Relaxed structures from a DFT study of Ta on Si's site at the 30° Shockley partial in Si (Fd-3m)

They can include metastable forms and reference structures, such as a clean host or a free molecule. Learned potentials proposed many of the starting structures, and made any amorphous part.

The defect in the dipole's cell (Si575Ta, charge -1), relaxed in r2SCAN:
576
Lattice="20.5541 -18.8822 0.9265 19.5229 18.8822 -0.7957 0 0 15.3992" pbc="T T T"
Si 11.988 9.029 -0.318
Si 27.568 9.822 -0.261
Si 25.388 6.668 -0.162
Si 25.363 9.017 -0.18
Si 14.229 9.809 -0.207
Si 14.25 12.177 -0.193
Si 16.553 3.531 -0.08
Si 23.238 3.527 -0.055
Si 16.5 5.887 -0.15
Si 23.178 5.88 -0.117
Si 18.726 6.667 -0.119
Si 18.705 9.023 -0.14
Si 20.929 9.806 -0.134
Si 20.936 12.163 -0.111
Si 23.156 12.949 -0.134
Si 16.493 12.951 -0.124
Si 16.549 15.312 -0.061
Si 23.19 15.306 -0.072
Si 21.029 2.739 -0.035
Si 18.792 16.104 -0.029
Si 12.381 -0.411 0.143
Si 18.928 -0.397 0.091
Si 25.765 -0.369 0.104
Si 14.553 0.388 0.073
Si 21.137 0.385 0.08
Si 28.037 0.421 0.126
Si 12.423 -2.779 0.266
Si 25.789 -2.726 0.277
Si 28.079 -6.671 0.408
Si 10.287 -6.034 0.434
Si 10.284 -3.725 0.435
Si 30.305 -5.853 0.508
Si 30.305 -3.471 0.464
Si 8.047 -6.728 0.555
Si 5.874 -2.772 0.667
Si 32.57 -2.768 0.713
Si 5.948 -0.391 0.842
Si 3.783 0.409 0.932
Si 32.591 -0.438 0.995
Si 39.532 -0.409 1.065
Si 37.336 0.397 1.091
Si 4.059 2.763 1.156
Si 6.328 3.529 1.239
Si 6.373 5.893 1.317
Si 33.091 3.605 1.398
Si 30.866 2.899 1.512
Si 33.139 5.946 1.467
Si 8.623 6.646 1.518
Si 28.708 6.706 1.619
Si 28.691 9.047 1.637
Si 10.871 9.84 1.581
Si 9.185 -0.623 1.715
Si 10.95 2.693 1.68
Si 13.135 5.878 1.681
Si 15.354 9.029 1.732
Si 13.174 3.515 1.764
Si 26.569 3.532 1.812
Si 19.845 5.879 1.814
Si 26.512 5.886 1.75
Si 15.367 6.667 1.759
Si 22.063 6.662 1.807
Si 22.038 9.015 1.788
Si 17.587 9.809 1.78
Si 24.254 9.798 1.752
Si 24.252 12.147 1.772
Si 17.601 12.169 1.804
Si 19.832 12.952 1.822
Si 17.685 2.742 1.867
Si 24.368 2.74 1.869
Si 19.903 3.524 1.876
Si 19.88 15.31 1.889
Si 22.107 16.106 1.876
Si 15.604 -0.4 2.045
Si 22.302 -0.399 1.992
Si 11.246 0.367 2.038
Si 17.811 0.39 2.011
Si 24.515 0.386 1.967
Si 17.949 -16.116 2.083
Si 20.178 -15.32 2.07
Si 20.235 -12.961 2.144
Si 20.188 -3.533 2.117
Si 15.729 -2.754 2.13
Si 22.407 -2.751 2.127
Si 29.297 -0.236 2.149
Si 15.82 -12.152 2.191
Si 22.467 -12.176 2.163
Si 15.823 -9.804 2.223
Si 22.489 -9.814 2.196
Si 18.039 -9.022 2.188
Si 24.723 -9.029 2.245
Si 18.02 -6.67 2.178
Si 24.727 -6.662 2.229
Si 13.571 -5.906 2.241
Si 20.237 -5.887 2.171
Si 13.53 -3.553 2.192
Si 26.955 -3.482 2.231
Si 11.387 -9.066 2.347
Si 26.959 -5.859 2.307
Si 9.168 -2.883 2.325
Si 29.187 -2.616 2.334
Si 29.197 -9.854 2.403
Si 11.375 -6.728 2.369
Si 31.437 -6.66 2.467
Si 6.941 -5.955 2.497
Si 6.959 -3.617 2.541
Si 33.682 -5.89 2.64
Si 33.703 -3.515 2.68
Si 7.253 0.366 2.691
Si 35.976 -2.782 2.789
Ta 31.572 0.909 2.769
Si 2.711 -0.407 2.85
Si 0.52 0.399 2.898
Si 36.196 -0.421 2.986
Si 34.033 0.428 3.078
Si 7.475 2.706 3.147
Si 34.14 2.821 3.33
Si 32.025 6.705 3.417
Si 9.747 3.432 3.536
Si 29.802 3.641 3.511
Si 9.751 5.823 3.477
Si 29.798 5.968 3.543
Si 11.989 9.029 3.532
Si 11.987 6.648 3.579
Si 14.225 9.82 3.641
Si 27.581 9.811 3.583
Si 14.321 2.735 3.73
Si 16.496 5.882 3.7
Si 23.187 5.879 3.729
Si 18.722 6.664 3.73
Si 25.398 6.669 3.68
Si 18.705 9.022 3.707
Si 25.369 9.02 3.666
Si 20.929 9.806 3.714
Si 14.24 12.192 3.654
Si 20.942 12.164 3.736
Si 16.484 12.959 3.726
Si 23.165 12.95 3.712
Si 21.035 2.739 3.81
Si 27.658 2.744 3.75
Si 16.547 3.524 3.771
Si 23.243 3.524 3.787
Si 16.53 15.321 3.794
Si 23.212 15.308 3.772
Si 18.772 16.107 3.822
Si 18.968 -0.397 3.926
Si 25.576 -0.392 3.935
Si 21.175 0.386 3.91
Si 27.774 0.374 3.864
Si 21.267 -16.115 3.986
Si 16.855 -15.31 4.029
Si 23.511 -15.322 4.014
Si 19.062 -2.751 4.031
Si 12.231 -0.429 4.047
Si 14.444 0.385 3.951
Si 16.906 -12.955 4.101
Si 23.571 -12.963 4.09
Si 19.129 -12.173 4.078
Si 19.142 -9.815 4.11
Si 21.366 -9.033 4.117
Si 21.353 -6.676 4.104
Si 16.903 -5.893 4.104
Si 23.579 -5.896 4.135
Si 16.853 -3.54 4.054
Si 23.537 -3.539 4.073
Si 12.417 -2.775 4.122
Si 25.757 -2.744 4.112
Si 25.814 -12.187 4.158
Si 12.504 -9.844 4.24
Si 25.842 -9.82 4.182
Si 14.709 -9.034 4.16
Si 14.693 -6.684 4.154
Si 28.081 -9.038 4.3
Si 28.092 -6.658 4.257
Si 10.244 -5.914 4.29
Si 10.226 -3.554 4.297
Si 30.333 -3.448 4.295
Si 8.045 -6.725 4.404
Si 30.328 -5.837 4.362
Si 5.916 -2.792 4.507
Si 32.606 -2.726 4.625
Si 6.129 -0.43 4.629
Si 3.92 0.391 4.734
Si 39.451 -0.403 4.922
Si 32.893 -0.408 5.024
Si 37.244 0.402 4.976
Si 4.079 2.755 4.994
Si 6.343 3.52 5.072
Si 30.78 0.522 5.155
Si 6.383 5.888 5.157
Si 33.108 3.64 5.287
Si 33.123 5.971 5.339
Si 30.917 2.848 5.408
Si 8.629 6.646 5.363
Si 10.874 9.841 5.431
Si 10.924 2.679 5.544
Si 13.128 5.867 5.534
Si 28.702 6.707 5.494
Si 28.688 9.048 5.497
Si 13.161 3.5 5.617
Si 26.503 5.893 5.605
Si 15.361 6.661 5.607
Si 15.352 9.026 5.576
Si 22.038 9.014 5.634
Si 17.586 9.806 5.626
Si 24.253 9.795 5.6
Si 24.249 12.144 5.625
Si 17.604 12.167 5.645
Si 17.69 2.742 5.712
Si 24.346 2.741 5.727
Si 19.906 3.524 5.722
Si 26.541 3.54 5.658
Si 19.848 5.879 5.66
Si 22.065 6.66 5.651
Si 19.835 12.953 5.665
Si 19.886 15.311 5.727
Si 22.115 16.108 5.712
Si 15.639 -0.402 5.85
Si 17.837 0.39 5.83
Si 24.462 0.388 5.848
Si 17.93 -16.113 5.937
Si 20.165 -15.322 5.921
Si 22.263 -0.401 5.868
Si 28.815 -0.426 5.865
Si 20.227 -12.963 5.996
Si 15.818 -12.155 6.047
Si 22.457 -12.178 6.015
Si 22.48 -9.82 6.046
Si 18.035 -9.025 6.041
Si 18.015 -6.672 6.033
Si 20.233 -5.891 6.023
Si 13.536 -3.557 6.04
Si 20.182 -3.536 5.97
Si 15.734 -2.756 5.971
Si 22.399 -2.755 5.979
Si 11.096 0.348 5.988
Si 15.82 -9.807 6.077
Si 24.714 -9.042 6.096
Si 24.706 -6.681 6.076
Si 13.575 -5.91 6.083
Si 26.898 -3.536 6.077
Si 11.386 -9.07 6.169
Si 11.378 -6.733 6.169
Si 26.937 -5.897 6.155
Si 29.132 -2.742 6.169
Si 29.2 -9.853 6.251
Si 31.443 -6.659 6.321
Si 6.935 -5.959 6.35
Si 9.144 -2.873 6.302
Si 6.943 -3.622 6.418
Si 33.688 -5.895 6.506
Si 33.726 -3.524 6.567
Si 2.759 -0.403 6.636
Si 7.096 0.395 6.639
Si 35.986 -2.761 6.66
Si 0.559 0.398 6.693
Si 36.14 -0.396 6.908
Si 9.145 -0.62 6.956
Si 33.938 0.446 7.003
Si 7.448 2.725 7.015
Si 34.157 2.803 7.173
Si 9.745 5.829 7.33
Si 32.013 6.732 7.283
Si 9.733 3.441 7.39
Si 29.829 3.571 7.393
Si 29.813 5.924 7.398
Si 11.985 6.647 7.429
Si 11.992 9.027 7.381
Si 27.567 9.821 7.428
Si 16.503 5.884 7.545
Si 25.385 6.669 7.532
Si 25.362 9.018 7.517
Si 14.232 9.809 7.49
Si 14.256 12.177 7.504
Si 14.335 2.734 7.576
Si 27.647 2.765 7.587
Si 16.555 3.528 7.617
Si 23.228 3.527 7.642
Si 23.175 5.88 7.581
Si 18.727 6.665 7.577
Si 18.706 9.022 7.555
Si 20.93 9.805 7.562
Si 20.937 12.162 7.584
Si 23.157 12.948 7.561
Si 16.498 12.954 7.572
Si 16.557 15.314 7.638
Si 23.191 15.305 7.622
Si 21.021 2.738 7.665
Si 18.799 16.105 7.669
Si 21.277 -16.117 7.825
Si 12.385 -0.412 7.842
Si 18.924 -0.399 7.789
Si 25.58 -0.402 7.791
Si 14.559 0.387 7.772
Si 21.13 0.385 7.775
Si 27.767 0.414 7.767
Si 16.859 -15.311 7.892
Si 23.52 -15.326 7.851
Si 23.576 -12.966 7.933
Si 19.128 -12.173 7.931
Si 16.844 -3.537 7.907
Si 23.528 -3.541 7.926
Si 19.053 -2.752 7.884
Si 16.906 -12.955 7.957
Si 25.819 -12.196 8.003
Si 19.143 -9.816 7.962
Si 25.842 -9.827 8.031
Si 14.704 -9.032 8.013
Si 21.367 -9.034 7.968
Si 14.682 -6.682 8.007
Si 21.352 -6.677 7.955
Si 16.894 -5.891 7.957
Si 23.577 -5.898 7.986
Si 12.424 -2.779 7.965
Si 25.752 -2.754 7.97
Si 12.486 -9.808 8.099
Si 28.084 -6.665 8.109
Si 10.288 -6.035 8.132
Si 10.284 -3.726 8.133
Si 28.081 -9.045 8.151
Si 8.047 -6.728 8.249
Si 30.322 -5.844 8.213
Si 30.324 -3.454 8.165
Si 5.874 -2.77 8.36
Si 32.597 -2.711 8.497
Si 5.95 -0.39 8.53
Si 3.786 0.41 8.617
Si 39.551 -0.409 8.748
Si 37.361 0.397 8.79
Si 32.815 -0.365 8.943
Si 4.06 2.764 8.851
Si 6.329 3.528 8.936
Si 6.375 5.893 9.015
Si 33.109 3.614 9.137
Si 33.126 5.953 9.179
Si 8.625 6.645 9.217
Si 30.9 2.874 9.344
Si 28.691 6.731 9.318
Si 28.682 9.067 9.333
Si 10.875 9.836 9.28
Si 9.183 -0.622 9.411
Si 10.95 2.693 9.379
Si 13.137 5.876 9.38
Si 15.359 9.02 9.425
Si 13.175 3.514 9.463
Si 26.545 3.546 9.516
Si 19.844 5.88 9.514
Si 26.499 5.9 9.453
Si 15.37 6.66 9.454
Si 22.062 6.662 9.506
Si 22.036 9.016 9.486
Si 17.59 9.805 9.476
Si 24.252 9.799 9.451
Si 24.251 12.149 9.47
Si 17.608 12.165 9.498
Si 19.837 12.951 9.519
Si 17.683 2.742 9.568
Si 24.347 2.745 9.572
Si 19.9 3.524 9.578
Si 19.89 15.308 9.585
Si 22.115 16.105 9.572
Si 15.608 -0.4 9.747
Si 22.261 -0.401 9.71
Si 28.825 -0.38 9.723
Si 11.246 0.367 9.736
Si 17.816 0.39 9.715
Si 24.457 0.39 9.696
Si 17.963 -16.117 9.784
Si 20.187 -15.32 9.768
Si 20.237 -12.962 9.844
Si 20.18 -3.537 9.82
Si 15.73 -2.753 9.831
Si 22.396 -2.755 9.832
Si 15.817 -12.157 9.9
Si 22.467 -12.179 9.863
Si 15.819 -9.808 9.927
Si 22.485 -9.82 9.895
Si 18.035 -9.026 9.89
Si 24.717 -9.041 9.945
Si 18.015 -6.673 9.88
Si 24.707 -6.679 9.927
Si 13.571 -5.904 9.942
Si 20.232 -5.891 9.873
Si 13.53 -3.551 9.892
Si 26.9 -3.529 9.935
Si 26.939 -5.892 10.008
Si 9.167 -2.882 10.023
Si 29.126 -2.711 10.024
Si 30.896 0.614 9.969
Si 29.199 -9.855 10.103
Si 11.384 -9.056 10.052
Si 11.373 -6.72 10.072
Si 31.449 -6.664 10.167
Si 6.938 -5.95 10.19
Si 6.957 -3.613 10.237
Si 33.699 -5.906 10.345
Si 33.742 -3.539 10.403
Si 7.248 0.365 10.388
Si 36.012 -2.775 10.496
Si 2.731 -0.408 10.538
Si 0.548 0.398 10.583
Si 36.295 -0.419 10.706
Si 34.13 0.381 10.791
Si 7.473 2.704 10.846
Si 34.198 2.761 11.003
Si 32.028 6.72 11.127
Si 9.745 3.43 11.234
Si 29.794 3.721 11.235
Si 9.751 5.821 11.176
Si 29.786 6.031 11.244
Si 11.991 9.024 11.232
Si 11.987 6.644 11.278
Si 14.233 9.799 11.335
Si 27.572 9.831 11.278
Si 14.257 12.162 11.348
Si 14.32 2.735 11.431
Si 27.658 2.771 11.441
Si 16.496 5.882 11.4
Si 23.181 5.882 11.433
Si 18.723 6.664 11.43
Si 25.39 6.675 11.386
Si 18.705 9.022 11.408
Si 25.365 9.026 11.368
Si 20.93 9.806 11.414
Si 20.943 12.164 11.436
Si 16.496 12.947 11.424
Si 23.166 12.951 11.412
Si 21.031 2.741 11.514
Si 16.547 3.524 11.472
Si 23.237 3.527 11.495
Si 16.552 15.306 11.492
Si 23.213 15.309 11.472
Si 18.791 16.104 11.521
Si 18.968 -0.394 11.64
Si 21.175 0.389 11.637
Si 27.72 0.406 11.629
Si 21.278 -16.116 11.683
Si 16.882 -15.316 11.734
Si 23.518 -15.321 11.712
Si 19.062 -2.749 11.736
Si 12.229 -0.427 11.746
Si 25.544 -0.394 11.657
Si 14.444 0.386 11.652
Si 16.915 -12.959 11.804
Si 23.575 -12.962 11.79
Si 19.134 -12.172 11.778
Si 19.145 -9.815 11.811
Si 21.368 -9.033 11.817
Si 21.352 -6.676 11.806
Si 16.905 -5.89 11.807
Si 23.577 -5.896 11.837
Si 16.853 -3.538 11.756
Si 23.53 -3.539 11.778
Si 12.416 -2.772 11.822
Si 25.75 -2.745 11.826
Si 25.817 -12.188 11.858
Si 12.508 -9.831 11.945
Si 25.843 -9.82 11.883
Si 14.713 -9.026 11.862
Si 14.694 -6.677 11.855
Si 28.083 -9.041 12.001
Si 28.092 -6.661 11.958
Si 10.241 -5.907 11.991
Si 10.223 -3.547 11.997
Si 30.345 -3.453 12.003
Si 8.039 -6.71 12.1
Si 30.331 -5.842 12.054
Si 5.917 -2.792 12.208
Si 32.635 -2.736 12.325
Si 6.127 -0.43 12.331
Si 3.918 0.39 12.437
Si 30.959 0.604 12.437
Si 39.521 -0.41 12.62
Si 33.023 -0.407 12.701
Si 37.342 0.394 12.67
Si 4.079 2.755 12.695
Si 6.342 3.518 12.772
Si 6.382 5.886 12.858
Si 33.144 3.604 12.959
Si 33.142 5.945 13.025
Si 30.941 2.869 13.056
Si 8.629 6.643 13.062
Si 10.872 9.839 13.128
Si 10.922 2.679 13.244
Si 13.126 5.867 13.234
Si 28.685 6.756 13.19
Si 28.679 9.084 13.192
Si 13.159 3.5 13.318
Si 26.503 5.898 13.307
Si 15.361 6.659 13.308
Si 15.353 9.022 13.279
Si 22.036 9.016 13.337
Si 17.587 9.804 13.329
Si 24.252 9.798 13.303
Si 24.247 12.146 13.327
Si 17.606 12.164 13.35
Si 17.689 2.744 13.416
Si 24.355 2.742 13.428
Si 19.905 3.527 13.426
Si 26.551 3.542 13.369
Si 19.846 5.881 13.363
Si 22.063 6.663 13.355
Si 19.837 12.951 13.369
Si 19.89 15.309 13.431
Si 22.118 16.107 13.416
Si 29.029 -0.337 13.484
Si 17.831 0.392 13.537
Si 17.959 -16.121 13.64
Si 20.182 -15.319 13.622
Si 15.635 -0.4 13.552
Si 22.295 -0.395 13.591
Si 24.509 0.392 13.601
Si 20.236 -12.961 13.696
Si 15.826 -12.154 13.744
Si 22.464 -12.173 13.715
Si 22.487 -9.813 13.746
Si 18.04 -9.023 13.741
Si 18.019 -6.67 13.734
Si 20.237 -5.887 13.726
Si 13.535 -3.553 13.74
Si 20.187 -3.531 13.673
Si 15.733 -2.753 13.672
Si 22.406 -2.75 13.688
Si 11.092 0.348 13.688
Si 15.824 -9.805 13.776
Si 24.72 -9.032 13.796
Si 24.718 -6.668 13.776
Si 13.576 -5.904 13.783
Si 26.928 -3.506 13.78
Si 11.386 -9.059 13.871
Si 11.378 -6.724 13.869
Si 26.951 -5.876 13.853
Si 29.163 -2.688 13.858
Si 29.199 -9.856 13.952
Si 31.441 -6.662 14.02
Si 9.143 -2.871 14.004
Si 6.934 -5.957 14.054
Si 6.942 -3.62 14.122
Si 33.699 -5.929 14.187
Si 33.742 -3.574 14.242
Si 35.998 -2.78 14.346
Si 7.09 0.394 14.345
Si 2.766 -0.404 14.35
Si 0.57 0.396 14.412
Si 36.217 -0.42 14.563
Si 9.141 -0.619 14.659
Si 34.032 0.373 14.707
Si 7.446 2.723 14.717
Si 34.168 2.746 14.862
Si 29.82 3.627 15.005
Si 9.744 5.828 15.031
Si 32.033 6.726 14.966
Si 9.731 3.441 15.091
Si 29.819 5.962 15.06
Si 11.983 6.649 15.129
Si 14.333 2.735 15.277
Si 27.681 2.748 15.281
Si 21.28 -16.117 15.53
Si 16.854 -15.324 15.581
Si 23.522 -15.326 15.555
Si 23.576 -12.967 15.635
Si 19.13 -12.174 15.628
Si 16.846 -3.535 15.606
Si 23.558 -3.52 15.626
Si 19.055 -2.75 15.585
Si 16.909 -12.964 15.654
Si 25.818 -12.197 15.703
Si 19.148 -9.815 15.661
Si 25.84 -9.829 15.731
Si 14.708 -9.027 15.71
Si 21.373 -9.027 15.668
Si 14.685 -6.679 15.705
Si 21.366 -6.668 15.655
Si 16.896 -5.888 15.656
Si 23.594 -5.881 15.687
Si 12.495 -9.812 15.79
Si 28.075 -9.049 15.849
